Simulation summary

Calculations on EuNiAs2 [Cmcm] with r2SCAN yield a mean Bader effective charge QB of Eu of 1.40 e, a mean Bader effective charge QB of Ni of -0.08 e and a mean Bader effective charge QB of As of -0.66 e.
With r²SCAN+U, we obtain for the tantalum molybdenum oxide TaMo2O8 [Cm] a m*_DOS (electrons) of 1.7 m₀, an electron effective density of states (Nc) at room temperature of 5.5e+19 cm⁻³, a ΔE to next CB (same spin) of 0.03 eV, a hole effective mass mp* of 3.2 m₀, a density-of-states mass md* for holes of 3.0 m₀ and a Nv at room temperature of 1.3e+20 cm⁻³.
With r2SCAN, we obtain for the Pd-Ag-Au compound PdAg5Au6 [C2/m] a volume of 17.2 Å^3/atom.
Calculations on GaGeSe3 [P-31m] with r²SCAN+rVV10 yield a band gap pressure coefficient of -42.1 meV/GPa, a computed band gap volume deformation potential of 1.14 eV, a computed hydrostatic deformation potential of the lowest direct gap (dE/d ln V) of -0.90 eV and a modulus of hydrostatic compression of 27.1 GPa.